Within r²SCAN-D4//ωB97X-D3(BJ), the gas-phase dissociation InCl3(PH3) → InCl2(PH3) + Cl (remark: not checked against measurements) is found to have a dissociation energy at 0 K of 3.84 eV. The reaction O-H* + AlMe3 → O-AlMe2* + CH4 (AlMe3 = trimethylaluminium) on a-HfO₂ with an OH site density of 6.7 sites/nm² (1.19 nm² cell, gas at 10 Pa) was studied in transition-state theory on optB88-vdW//r²SCAN+rVV10 (remark: not checked against measurements; one patch of a glass that a learned potential made), where its −k_B d ln k_des/d(1/T) of the gaseous product at 250 °C equals 0.15 eV and its log10 of the desorption rate constant of the gaseous product in s⁻¹ at 250 °C equals 11.3. The reaction Si-O + HF → Si-F + H-O of one molecule with one Si-O bond in amorphous SiO₂ with one OH group per six Si atoms (Si₃₆O₇₅H₆ model) (at one 1.64 Å bond picked for a low transition state, with the attacked Si bonded to 4 O, and the leaving O to 2 Si at an angle of 120° to the bond, at the transition state) was studied in r²SCAN+rVV10 (remark: the glass is a bond-switching model), where its imaginary vibrational frequency with the remaining glass atoms frozen equals 323 cm-1, its Si–O distance (attacked atom to leaving atom) equals 1.80 angstrom, its Si(attacked)–F(molecule) distance equals 2.10 angstrom, its distance between the F of the molecule and the transferred H equals 1.28 angstrom and its distance between the leaving O and the transferred H equals 1.11 angstrom. the Si monovacancy on the mixed Si–Zr termination of C49-type ZrSi₂(001) (ideal cut) was studied in RPBE (remark: the same calculation in r2SCAN missed its lab check on pure metals' adatoms; a lower path may exist; this ideal face wouldn't be stable in equilibrium), where its E_m (⊥ [100]) equals 2.30 eV and its diffusion activation energy Q = E_f + E_m across [100], stoichiometric crystal at 300 °C equals 3.14 eV.